Computed values

## Cd2Mg3SSe4 (space group R3m)
GGA-PBEsol results
atomic volume: 26.2 Å³ per atom

## Zr3SeS5 (space group R3), +0.5% biaxial strain in the (0001) plane
HSE06+D3 results
lowest zone-centre optic mode frequency (negative when imaginary): 65.39 cm⁻¹